compound & space group & functional & remark & result & measured \\
\hline
F-43m ZnSe(110) on Pnma ThSe2(001) & - & r2SCAN+rVV10 & - & work of separation (WoS) 0.498 J/m2; minimum interfacial distance 2.49 Å; interface dipole 0.290 eV & - \\
Pm-3m MgAg(100) on Fm-3m TiC(100) & - & r2SCAN+rVV10 & - & work of separation (WoS) 1.67 J/m2; minimum interfacial distance 2.20 Å; ΔΦ (film relative to the substrate) -0.397 eV & - \\
junction between In$_{0.1875}$Al$_{0.1875}$Ga$_{0.625}$P and Ge on Ge(110) & - & HSE06 + SOC & - & valence band step from the second layer to the first layer -1.05 eV; theoretical band gap of the first layer 2.07 eV; theoretical band gap of the second layer 0.716 eV & - \\
interface between Ni$_2$Si and Ge(111) & - & r2SCAN with HSE06 band edges & - & φ$_{Bn}$ 0.543 eV; φ$_{Bp}$ 0.110 eV & - \\
MgAl$_2$O$_4$(111)/Al$_5$C$_3$N(0001) interface & - & r2SCAN+rVV10 & - & work of separation (WoS) 1.96 J/m2; minimum interfacial distance 1.91 Å; interface dipole -1.93 eV & - \\
junction between GaAs and ZnSe on GaAs(110) & - & HSE06 + SOC & - & valence band step from the second layer to the first layer 0.945 eV; theoretical band gap of the first layer 1.30 eV; theoretical band gap of the second layer 2.32 eV & the interface of GaAs with ZnSe: valence band offset 1 eV (GaAs's edge is the higher, approximate value) \\
SiO$_2$(110) [I$\bar{4}$2d]/NaLuS$_2$(10$\bar{1}$4) interface, coincidence cell 2 & - & r2SCAN+rVV10 & - & work of separation (WoS) 1.40 J/m2; minimum interfacial distance 2.05 Å; interface dipole 3.88 eV & - \\
CoSi(110) on BaF$_2$(110) & - & r2SCAN+rVV10 with HSE06 band edges & this method failed a lab check: a barrier's change between two metals on one substrate & φ$_{Bn}$ 2.98 eV; φ$_{Bp}$ 5.86 eV & - \\
Pm-3m RbGeI3(100) on I-42d CuInS2(110) & - & r2SCAN+rVV10 with HSE06 band edges & - & valence band step from the substrate to the film 1.09 eV; conduction band step from the substrate to the film 0.257 eV & - \\
interface between Pd$_2$Ge and AlGaAs$_2$(110) & - & r2SCAN & - & specific interface energy γ$_i$ 0.914 J/m2 & - \\
Cu(111) bonded to HfSiO$_4$(100) (zircon structure) & - & r2SCAN+rVV10 with HSE06 band edges & - & φ$_{Bn}$ 2.69 eV & - \\
PbCaF$_4$ & P4/mmm & r2SCAN & - & epitaxial strain on silicon (001) at the optimal symmetry-conserving lattice match 3.5 %; area of the smallest cell lattice-matched to silicon (001) to within 2% 148 Å²; misfit strain ε on Si(001) (optimal simple match with symmetry preserved) 3.5 %; lattice mismatch strain with Si(001) at the best simple match 3.5 % & - \\